DFT results

double perovskite MgLa2RhO6, (010)-oriented surface, 5.6 Å thin film / PBEsol+DMFT / largest lasting moment of a d shell in the paramagnet 0.736 μB / largest instantaneous moment of a d shell 1.384 μB